6-cation-layer rutile (P42/mnm) TiO2(110) slab in vacuum, 2×1 cell, bare, doped with 1 Zn for Ti and 1 O vacancy per 38 Å² cell, dopants in the second cation layer / r2SCAN+rVV10 (remark: this method missed its lab check) / segregation energy from the film's middle (negative if favorable): 0.277 eV per Zn